With r²SCAN, we obtain for tetragonal BaRhSn₅ (space group P4/mmm, #123) a position of the reflectivity dip of 390 nm and a dip reflectance of 56 %.
With r²SCAN, we obtain for rhombohedral CaZn₁₇Al (space group R3m, #160) a position of the reflectivity dip of 720 nm and a dip reflectance of 74 %.
With r²SCAN, we obtain for tetragonal FeCoRh₄Ga₂ (space group P4/mmm, #123) a position of the reflectivity dip of 620 nm and a dip reflectance of 53 %.
Calculations on orthorhombic HfZrIr (space group Pnma, #62) with r²SCAN yield a position of the reflectivity dip of 430 nm and a dip reflectance of 42 %.
Calculations on orthorhombic Ag₂SF (space group Imma, #74) with r²SCAN yield a position of the reflectivity dip of 410 nm and a dip reflectance of 15 %.
Calculations on hexagonal Y₃IrIn₃Si₂ (space group P6̄2m, #189) with r²SCAN yield a position of the reflectivity dip of 520 nm and a dip reflectance of 46 %.
With r²SCAN, we obtain for orthorhombic Zr₂Cu₂Si₃ (space group Cmcm, #63) a position of the reflectivity dip of 740 nm and a dip reflectance of 50 %.
With r²SCAN, we obtain for cubic ZrRhZn₄ (space group F4̄3m, #216) a position of the reflectivity dip of 480 nm and a dip reflectance of 51 %.